Simulation summary

| Formula | Space group | Case | Method | Remark | Result |
|---|---|---|---|---|---|
| Nb8Mn | I4/mmm | neutral Nb vacancy (14-fold site), 27-atom cell | GGA-PBEsol | doubtful | N(E) within ~0.4 eV of EF 1.159 states/eV per atom |
| Ti2Se3 | #167 | (10-11) facet, 7.8 Å thick film | HSE | - | ionisation energy 5.05 eV |
| Ba2MnZn2As2O2 | I4/mmm | neutral As vacancy, 36-atom cell | r²SCAN | - | N(E) within ~0.4 eV of EF 0.115 states/eV per atom; total spin moment per cell 18.02 Bohr magnetons; largest single-site spin moment (m_max) 4.290 Bohr magnetons |
| FeCo3Pd3 | #44 | - | GGA-PBEsol | - | cell volume per atom 12.5 Å3/atom |
| Cd3ZnS2Se2 | #38 | - | HSE | - | calculated band gap 0.93 eV |
| ordered YAs0.75Sb0.25 | #65 | S at the As position (S_As) (site 1 of 2), substitution level 1/12 | r²SCAN | - | N(E) within ~0.4 eV of EF 0.120 states/eV per atom |
| Ta2Nb3C2N3 | #156 | neutral Nb vacancy (V_Nb) (site 2 of 3), 40 atoms per supercell | r2SCAN-L | - | N(E) within ~0.4 eV of EF 0.413 states/eV per atom |
| Nb3W2Mo2 | #166 | (10-11) facet, 11.5 Å thick film | HISS | - | calculated band gap 0.00 eV |
| Ti3Cr5 | #229 | - | MACE-MPA-0 (machine-learned potential) | - | formation energy 0.10 eV per atom |
| Ga2Al | #123 | (001) facet, 6.1 Å thick film | GAM | - | specific surface energy 0.20 J/m² |
| Ru2AlSi | #123 | (110) facet, 8.3 Å thick film | HSE | doubtful: it includes the strain energy of another functional's geometry | specific surface energy 2.36 J/m² |
| Au3Ag12Cu | P4/mmm | Pd substituting for Au (site 1 of 2), 1 in 6 | HSE | - | N(E) within ~0.4 eV of EF 0.244 states/eV per atom |
| Ti4Hf3C3N4 | #107 | O at the N position (O_N) (site 2 of 4), 25% O doping | HSE | - | N(E) within ~0.4 eV of EF 0.254 states/eV per atom |
| KIBr2 | #166 | - | r²SCAN | - | cell volume per atom 48.7 Å3/atom |
| Hf2Nb2CoNiGe4 | Cm | - | PET-OMat-S (machine-learned potential) | - | arithmetic mean of the Voigt and Reuss shear moduli 72.91 GPa; Young's modulus E in the Hill approximation 190.6 GPa; ω_max(Γ) of the simulation cell 325.8 1/cm; E_mix (ref. HfNbNiGe2 and HfNbCoGe2, both C2/m) 0.010 meV/atom; isotropic Poisson ratio (VRH) 0.307; vL (polycrystal) 5.142 km s⁻¹ |
| YNiGe | #62 | neutral B interstitial defect (B_i), 24-atom supercell, referenced to the pure elements | DFT-LDA | doubtful: it includes the strain energy of another functional's geometry | E_f 0.84 eV |
| Sr3Ru4Sn4 | #217 | - | MS-PBEl | doubtful: it includes the strain energy of another functional's geometry | formation energy -0.33 eV per atom |
| Hf2CrSi2 | #127 | neutral Hf vacancy (V_Hf), 30-atom supercell, referenced to the pure elements | PET-OMat-S (machine-learned potential) | - | E_f 3.41 eV |
| AuAsO4 | #82 | - | MACE-MPA-0 (machine-learned potential) | without LO-TO splitting | maximum zone-center phonon frequency (no LO-TO splitting) 744 1/cm |
| SrAu2AgZn2 | #164 | neutral Au on the Ag site (Au_Ag), 36 atoms per supercell | vdW-DF2 | doubtful | N(E) within ~0.4 eV of EF 0.394 states/eV per atom |
| BaZrP2 | #166 | neutral Ba vacancy (V_Ba), 28-atom supercell, referenced to the pure elements | DFT-LDA | doubtful: it includes the strain energy of another functional's geometry | E_f 4.28 eV |
| Th2S2SeH2 | #166 | - | PET-OMat-S+D3(BJ) (machine-learned potential) | without LO-TO splitting | maximum zone-center phonon frequency (no LO-TO splitting) 1124 1/cm |
| TiV2WN2 | Imm2 | (010) surface, 8.4 Å film | v2-sregTM | - | work function 3.90 eV |
| Ta2VO6 | Cm | - | r²SCAN | - | magnetic moment 0.33 Bohr magnetons per atom |